r2SCAN molecular dynamics predicts that the recoil ejection of H from the surface of initially bare Si(100), with buckled dimers (p(2×2)), then modified (added HBr: 6.8 per nm²) (kick along the outward normal to the H atom, which has 1 H-Si bond to the surface and lies 1.61 Å below the highest atom, 1.18 nm² cell at 0 K, one trajectory after a recoil of 4.032 eV) has an outward z-displacement of H at time 31.17 fs of 3.50 Å.